Computed values

We ran DFT (PBE) on double perovskite Ba₂CaMoO₆ and found that its bulk modulus B is 111 GPa.
When ordered Sc₀.₈In₀.₂N in C2/m, monoclinic is calculated with PET-MAD-S 1.6 (machine-learned potential), the bulk modulus B is 189 GPa.